According to HSE06, a (010) film of IrAsTe (about 12 Å thick, with Se for the outermost Te) has a calculated lowest direct bandgap of 1.536 eV.
At the LDA level, CoSeBr in C2/m (remark: doubtful: it includes the strain energy of another functional's geometry) shows a formation energy from the elements of -0.50 eV atom⁻¹.
At the r²SCANh level, the point defect V_In× in ordered In₀.₂₅Al₀.₇₅P in #8 (48-site supercell) (remark: doubtful) shows a calculated widest DOS gap near the Fermi level E_F of 1.272 eV and a M_tot per cell of 3 μB.
At the SevenNet-0 (machine-learned potential) level, Mg2Y2Cu in Ibam shows a formation energy from the elements of -0.11 eV atom⁻¹.